Simulation summary

Task: estimate the PBEsol result for Zn4Se2STe [Cm] (remark: doubtful).
Answer: mean high-frequency relative permittivity 7.496 and directionally averaged long-wavelength refractive index 2.738

Task: estimate the r²SCAN result for Li2ZnThTe4 [No. 10] (remark: doubtful).
Answer: mean high-frequency relative permittivity 8.803 and directionally averaged long-wavelength refractive index 2.967

Task: estimate the LDA result for CaGeF6 [No. 148].
Answer: mean high-frequency relative permittivity 2.066, directionally averaged long-wavelength refractive index 1.438 and birefringence Δn (n_e − n_o) 0.009

Q: What does PBEsol give for Au2CdSiSe2Te2 [No. 5] (remark: doubtful)?
A: The mean high-frequency relative permittivity is 13.59 and the directionally averaged long-wavelength refractive index is 3.686.

Task: estimate the PBEsol result for MgZn5Te6 [No. 156] (remark: doubtful).
Answer: mean high-frequency relative permittivity 8.227, average κ_L at 300 K 10.19 W m⁻¹ K⁻¹, κ_lat ⊥ c at 300 K 11.17 W m⁻¹ K⁻¹, phonon thermal conductivity along the c-axis at 300 K 8.238 W m⁻¹ K⁻¹, lattice thermal conductivity (κ_xx + κ_yy + κ_zz)/3 at 300 K with one isotope per element 10.51 W m⁻¹ K⁻¹ and directionally averaged long-wavelength refractive index 2.868

Q: What does PBEsol give for Rb2InBiIBr5 [No. 1] (with the lattice vectors of K2InBiIBr5) (remark: doubtful)?
A: The mean high-frequency relative permittivity is 6.159 and the directionally averaged long-wavelength refractive index is 2.482.

Q: What does r2SCAN+D3(BJ) give for InTaO4 [No. 12]?
A: The mean high-frequency relative permittivity is 3.921 and the directionally averaged long-wavelength refractive index is 1.980.

Task: estimate the r²SCAN result for BaTaNO2 [P4mm].
Answer: mean high-frequency relative permittivity 5.410 and directionally averaged long-wavelength refractive index 2.326

Task: estimate the PBEsol result for NaCaP [No. 189] (remark: doubtful).
Answer: mean high-frequency relative permittivity 8.242 and directionally averaged long-wavelength refractive index 2.871

Task: estimate the PBEsol result for TlCuAgInCl6 [No. 146].
Answer: mean high-frequency relative permittivity 3.969 and directionally averaged long-wavelength refractive index 1.992

Task: estimate the r²SCAN result for Cu2CdHfSe2Te2 [No. 42] (biaxially strained by +1% in the (001) plane, cell otherwise fixed) (remark: doubtful).
Answer: mean high-frequency relative permittivity 8.930 and directionally averaged long-wavelength refractive index 2.988

Q: What does r²SCAN give for Fr5HBr4 [No. 87]?
A: The mean high-frequency relative permittivity is 2.611, the directionally averaged long-wavelength refractive index is 1.616 and the birefringence Δn (n_e − n_o) is -0.003.

Task: estimate the r2SCAN+D4 result for SbAsN6 [No. 146] (under uniaxial strain of +1.5% in the [11-20] direction) (remark: doubtful).
Answer: mean high-frequency relative permittivity 8.851 and directionally averaged long-wavelength refractive index 2.975

Q: What does r²SCAN give for NaN3 [No. 12]?
A: The mean high-frequency relative permittivity is 2.274 and the directionally averaged long-wavelength refractive index is 1.508.
In the lab, NaN3 (R-3m) shows an electronic permittivity of 2.2 and a refractive index of 1.52 (along c).

Q: What does LDA give for CaPbSeO6 [No. 149]?
A: The mean high-frequency relative permittivity is 4.225, the directionally averaged long-wavelength refractive index is 2.056, the birefringence Δn (n_e − n_o) is -0.314 and the wavenumber of the lowest-lying optical phonon at the Brillouin zone centre (negative if imaginary) is 89.38 cm^-1.

Task: estimate the r²SCAN result for Cs3AuO [No. 194].
Answer: mean high-frequency relative permittivity 4.236 and directionally averaged long-wavelength refractive index 2.058